| formula | symmetry | system | functional | remark | result |
|---|---|---|---|---|---|
| SiGe | Pmma | In substituting for Si, 1 in 16 | r2SCAN meta-GGA | doubtful | energy of substitution 0.87 eV |
| GeSiN2O | Cc | (010) surface, 5.7 Å film | DFT (PBE) | - | E_vac − E_CBM 4.38 eV |
| Mg3ZnSn2O8 | R-3m, rhombohedral | Al-for-Sn substitution, 1 in 4 | mBJ | - | net magnetic moment of the simulation cell (spin only) 1 μB; largest local spin magnetic moment μ_spin 0.182 μB |
| CsRbSnI6 | F-43m, cubic | neutral vacancy on the Rb sublattice, 36-atom cell | DFT (PBEsol) | - | net magnetic moment of the simulation cell (spin only) 1.027 μB; largest local spin magnetic moment μ_spin 0.024 μB |
| MoSTe | Cm, monoclinic | vanadium-for-Mo substitution (site 1 of 3), 1 in 9 | PET-OMat-S+D3(BJ) (machine-learned potential) | - | energy of substitution -0.16 eV |
| (010)-oriented Cd2ZnS2Se surface | Imm2, orthorhombic | 6.1 Å film | HSE06@PBE | - | E_vac − E_CBM 3.58 eV |
| (11-20)-oriented Pb5S3Se2 surface | R-3m, rhombohedral | 8.5 Å film | DFT (PBEsol) | - | specific surface energy 0.36 J m-2 |
| Ga2TeSe | R3m, rhombohedral | atomically thin sheet, 4 layers | PBE+D3(BJ) | - | cleaving energy 0.35 J m-2 |